DFT results

CaCu5-type YCu5 (P6/mmm, No. 191) was studied in DFT (PBEsol) (remark: not checked against measurements), where its SF, summed over both spins equals 32.0 Å⁻², its average Fermi velocity equals 6.57 ×10⁵ m/s and its Fermi-level DOS per atom equals 0.485 states/(eV atom).
Within PBE0-D3(BJ)//ωB97X-D3(BJ), H atom elimination from HO2 upon gas-phase electron capture to leave the O2⁻ anion (parent molecule: hydroperoxyl radical) (remark: not checked against measurements) is found to have a 0 K thermochemical threshold energy of 1.67 eV.
An In atom (bonded to 5 O; 2.97 Å from the defect) at an O vacancy holding one H (charge -1; as H on metal; the missing O was bonded to 4 In; nearest metals In at 1.9 Å, In at 2.0 Å, In at 2.5 Å, In at 2.7 Å and Ga at 3.6 Å) in a-InGaZnO4 (low density, 5.53 g/cc) was studied in HSE06 on r2SCAN geometries (remark: such values missed their lab check, which had only other elements; a learned potential made the glass; metals trap two of the electrons, and in HSE06 such forms are almost never as stable as charge +1; includes a lasting rearrangement of the glass; the sign means little, as η is near 1), where its ¹¹⁵In quadrupolar coupling constant C_Q equals -306 MHz.
Within one-shot HSE06 on r2SCAN+rVV10 orbitals and geometries, a polar o-phase (Pca21) HfO2 (010) film with 8 layers of metal ions and vacuum on both sides (polar axis c, with 2 × (O replaced by 2 F) on each face per 26 Å² cell) (remark: not checked against measurements; the k-mesh can miss a band edge) is found to have an electron affinity E_vac − EC (bulk EC, avg. of both faces) of 2.23 eV.